First-principles data

[r2SCAN+rVV10] CO adsorbed on bare bixbyite Y2O3(111), coverage 0.52 per nm², intact: shortest C_ads–Y_surf bond distance = 2.68 angstrom, maximum change in C–O bond length upon adsorption = 0.003 angstrom